Calculated properties

TiTa₂Al (No. 123) / r2SCAN / heat of formation -0.07 eV per atom
Ti₂HfCN₂ (No. 156) / WC (remark: doubtful: it includes the strain energy of another functional's geometry) / heat of formation -1.76 eV per atom
ScInN₂ (No. 166) / PBEsol / heat of formation -0.94 eV per atom
TaMo₂ (No. 164) / PET-MAD-S 1.6 (machine-learned potential) / heat of formation -0.10 eV per atom
TaWMoP₃ (No. 174) / PBE+rVV10L / heat of formation -0.70 eV per atom
ZrTaSi (Ima2) / PBE / heat of formation -0.64 eV per atom
CaZn₂Sb₂ (No. 164) / PBE / heat of formation -0.45 eV per atom
Heusler HfPd₂Al (No. 225) / PET-OMAD-S (machine-learned potential) / heat of formation -0.83 eV per atom
BeWO₄ (No. 216) / LDA / heat of formation -2.61 eV per atom
B2 CoAl (Pm-3m) / r2SCAN / heat of formation -0.55 eV per atom [measured: formation enthalpy = -26.4 kcal/mol (CsCl type)]
TiPtAl₂ (No. 156) / PBEsol / heat of formation -0.43 eV per atom
HfRuNiSi2 (I-4m2) / PBE / heat of formation -0.72 eV per atom
ZrHfN₂ (No. 166) / LDA / heat of formation -2.20 eV per atom
TiRuAl₂ (No. 216) / r2SCAN / heat of formation -0.64 eV per atom
NbCu (I41/amd) / PBE (remark: doubtful: it includes the strain energy of another functional's geometry) / heat of formation 0.21 eV per atom
ZrTaSi2 (R-3m) / SevenNet-0 (machine-learned potential) (remark: doubtful: it relaxed to a cell whose proportions differ from the given one's by over 8%) / heat of formation -0.52 eV per atom
CoPtIrAl₃ (No. 99) / PET-OMat-S (machine-learned potential) / heat of formation -0.82 eV per atom
LiIn₂Ge (No. 225) / PBE / heat of formation -0.04 eV per atom
HfTaN₂ (No. 187) / r2SCAN / heat of formation -1.53 eV per atom
CaSr₂Bi₂ (No. 164) / PBEsol / heat of formation -0.87 eV per atom
TiSiO₄ (No. 119) / RPBE (remark: doubtful: it includes the strain energy of another functional's geometry) / heat of formation -2.72 eV per atom
Li₄HI₃ (No. 221) / PBEsol / heat of formation -0.98 eV per atom
HfZrCSi (No. 123) / r2SCAN / heat of formation -0.50 eV per atom
Ta₃Ru₂Al (No. 123) / LDA / heat of formation -0.23 eV per atom
Ca₃Pb (No. 221) / PBEsol / heat of formation -0.42 eV per atom
half-Heusler LiMgAs / r²SCAN+rVV10 / heat of formation -0.89 eV per atom
SnO₂ (No. 9) / MACE-MPA-0 (machine-learned potential) / heat of formation -1.48 eV per atom [measured: SnO2 (cassiterite, P42/mnm): formation enthalpy = -577.63 kJ/mol (298 K)]
NbAs2 (C2/m) / PBEsol / heat of formation -0.59 eV per atom
stishovite (SiO₂) / PBEsol / heat of formation -2.73 eV per atom [measured: formation enthalpy = -874.4 kJ/mol (stishovite, 298 K)]
Zr₂Si (No. 140) / r2SCAN / heat of formation -0.84 eV per atom [measured: formation enthalpy = -50 kcal/mol (CuAl2 type, 298 K)]
Zr₃TiN₄ (No. 221) / PBEsol / heat of formation -1.88 eV per atom
TaP (P-6m2) / PBEsol / heat of formation -1.01 eV per atom